First-principles data

ordered Na0.5K0.5Ta0.5Nb0.5O3 [R3] by r2SCAN+rVV10 → electron effective mass 0.60 mₑ
TiNbO4 [Cmmm], -2% isotropic strain within the (100) plane by PET-OMAD-S (machine-learned potential) → atomic volume 11 A^3/atom
DyMn2Ge [Pnma] by DFT (PBE) → formation enthalpy -0.2 eV per atom
BeSO4 [I-4], at 8 GPa by HSE06@PBE → calculated minimum vertical band gap 9.997 eV
wurtzite GaAs [P63mc], +1.2% biaxial strain in the (0001) plane by PET-OMat-S+D3(BJ) (machine-learned potential) → ΔE vs. the undeformed cell 3.331 meV/atom, mean in-plane normal stress in the tension-positive convention 1.867 GPa
Mg2Zn3O5 [R-3m], at 9 GPa by DFT-LDA → hole effective mass (harmonic mean over directions) 1.197 mₑ
Cs2PdAuF6 [Fm-3m] by BLYP → density of states N(E) averaged over approximately E_F ± 0.2 eV 0.318 states/eV per atom
FePtPd6 [P4/mmm] by SevenNet-l3i5 (machine-learned potential) (remark: without LO-TO splitting) → highest optical phonon frequency at Γ 199 cm-1